First-principles data

At the HSE06 at r2SCAN's lattice level, the Ti–Be complex (Ti_Ga–Be_Ga) in beta-gallium(III) oxide (defect charge 0, Ga_4c and Ga_6c sites, C1 point symmetry) shows an average Be–O bond length over 2 bonds to the defect Be of 1.621 Å.